r²SCAN gives Ir₃NiGe₄ (Pm, no. 6) an interband ε2 (3 eV) of 15 and an interband ε2 (5 eV) of 12.